Calculated properties

KCdAs(100) surface [P4/nmm], 4.5 Å thin film / optB88-vdW / ionisation energy: 2.26 eV
BeCd2SeTe2(100) surface [I-4m2], 6.4 Å thin film / MS0 / ionisation energy: 5.22 eV
HgNO3I [Pnma], 2D sheet, 1 monolayer / rVV10 / ionisation energy: 6.62 eV
MgSn2O3 [Pmmn], 2D sheet, 1 monolayer / MGGAC / ionisation energy: 5.89 eV
RbInPo [Cmcm], (001) surface, 11.0 Å film / HSE06 / ionisation energy: 3.56 eV
SrHfP2(11-20) surface [R3m], 5.7 Å thin film / HSE06 / ionisation energy: 3.80 eV
BaMg2S3 [Immm], (010) surface, 12.9 Å film / HSE06 / ionisation energy: 5.35 eV
Mg2SeTe [R-3m], (11-20) surface, 10.0 Å film / PBEsol / ionisation energy: 4.67 eV
KLaSSe(11-20) surface [R3m], 10.8 Å thin film / r2SCAN+SOC / ionisation energy: 4.46 eV
ZnMoO4 (zinc molybdate) [P2/c], (110)-oriented surface, 10.8 Å thin film / TASK / ionisation energy: 8.39 eV
Ra2Sn(111) surface [Fm-3m], 14.7 Å thin film / HSE06 / ionisation energy: 2.20 eV
Rb2AgBiCl6 [I4/m], (100) surface, 3.7 Å film / HISS / ionisation energy: 6.59 eV
Ge2SnF8 [C2/m], 2D sheet, 2 ML / LDA / ionisation energy: 7.33 eV
Ba2TiMnSe6, (10-10) slab, approx. thickness 12 Å, S instead of the outermost Se / HSE06 / ionisation energy: 4.25 eV
NaO (sodium peroxide) [Immm], (010)-oriented surface, 4.8 Å thin film / HISS / ionisation energy: 5.20 eV
K2NiF6 (potassium hexafluoronickelate(IV)) [Fm-3m], (110)-oriented surface, 8.6 Å thin film / PBEsol / ionisation energy: 7.90 eV